Task: estimate the EAM (force field) result for tetragonal Al1 Ta4 W5 (P4/mmm) (-1% biaxial strain in the (001) plane).
Answer: min. optical phonon freq. at Γ (imag. as negative) 48.08 1/cm

Q: What does DFT-PBEsol give for monoclinic Cd1 Hg5 Se2 Te4 (Cm) (at 1 GPa)?
A: The min. optical phonon freq. at Γ (imag. as negative) is 17.72 1/cm.

Task: estimate the DFT-PBEsol result for tetragonal Hg1 Na2 O2 (I4/mmm).
Answer: min. optical phonon freq. at Γ (imag. as negative) 103.9 1/cm, mean κ_lat (T = 300 K) 5.175 W m⁻¹ K⁻¹, 300 K lattice thermal conductivity (LTC) transverse to the c axis 4.452 W m⁻¹ K⁻¹, c-axis κ_lat at 300 K 6.620 W m⁻¹ K⁻¹ and direction-averaged lattice contribution to the thermal conductivity at 300 K with every element isotopically pure 5.207 W m⁻¹ K⁻¹

Task: estimate the DFT-PBEsol result for hcp ruthenium metal (+2% uniaxial strain along [1-100], other dimensions held) (remark: doubtful: the k-mesh, or the interpolation on it, may be too coarse).
Answer: min. optical phonon freq. at Γ (imag. as negative) 194.3 1/cm

Task: estimate the DFT-HSE06 result for TaTiZnGa (I-4m2).
Answer: min. optical phonon freq. at Γ (imag. as negative) 137.7 1/cm

Task: estimate the DFT-PBEsol result for tetragonal Co1 Nb2 (I4/mmm).
Answer: min. optical phonon freq. at Γ (imag. as negative) 143.9 1/cm

Task: estimate the DFT-r2SCAN result for Sc6Bi2SbS3 (C2/m) (+0.8% uniaxial strain along [010]).
Answer: min. optical phonon freq. at Γ (imag. as negative) 75.03 1/cm

Q: What does DFT-HSE06 give for rhombohedral Rb1 Se1 Tl1 (R3m)?
A: The min. optical phonon freq. at Γ (imag. as negative) is 59.88 1/cm.

Q: What does DFT-PBEsol give for orthorhombic ordered Ba0.25Sr0.5Ca0.25Se (Cmmm) (-1.5% biaxial strain in the (010) plane)?
A: The min. optical phonon freq. at Γ (imag. as negative) is 62.48 1/cm, the mean electronic dielectric constant ε_∞ is 5.669 and the n_avg (long-wavelength limit, mean over directions) is 2.381.

Task: estimate the r2SCAN+D3(BJ) result for TiPt2SSe5 (P3m1).
Answer: min. optical phonon freq. at Γ (imag. as negative) 23.10 1/cm

Task: estimate the DFT-r2SCAN result for In4SnO8 (C2/m) (-1.6% uniaxial strain along [001]).
Answer: min. optical phonon freq. at Γ (imag. as negative) 63.31 1/cm, mean electronic dielectric constant ε_∞ 4.023 and n_avg (long-wavelength limit, mean over directions) 2.006

Q: What does MACE-MPA-0 (machine-learned potential) give for RuAgZnSn (F-43m) (on the lattice of RuRhZnSn)?
A: The min. optical phonon freq. at Γ (imag. as negative) is 141.6 1/cm.

Task: estimate the DFT-HSE06 result for Nb5Ti (C2/m).
Answer: min. optical phonon freq. at Γ (imag. as negative) 99.91 1/cm

Q: What does DFT-r2SCAN give for tetragonal B2 C1 La1 Rh2 (I4/mmm) (on the lattice of LaRh2B2N)?
A: The min. optical phonon freq. at Γ (imag. as negative) is 113.9 1/cm.

Q: What does MACE-MPA-0 (machine-learned potential) give for YAgOS (R-3m)?
A: The min. optical phonon freq. at Γ (imag. as negative) is 70.86 1/cm.

Q: What does PET-OMat-S (machine-learned potential) give for orthorhombic C1 Hf1 Zr1 (Pmn21)?
A: The min. optical phonon freq. at Γ (imag. as negative) is 51.44 1/cm.